First-principles data

At the r²SCAN level, Mg2ZnTe3 (space group #9) shows a lattice thermal conductivity along a at 300 K by the Boltzmann equation in r2SCAN of 11.11 W/(m K), a lattice thermal conductivity along b at 300 K by the Boltzmann equation in r2SCAN of 10.25 W/(m K), a lattice thermal conductivity along c at 300 K by the Boltzmann equation in r2SCAN of 11.17 W/(m K), a free path beyond which half of the heat is carried at 300 K by the Boltzmann equation in r2SCAN of 265.7 nm, a mean lattice thermal conductivity with one isotope of each element at 300 K by the Boltzmann equation in r2SCAN of 11.08 W/(m K) and a share of the heat-carrying phonons' scattering that is by four-phonon collisions at 300 K by the Boltzmann equation in r2SCAN of 16.3 %.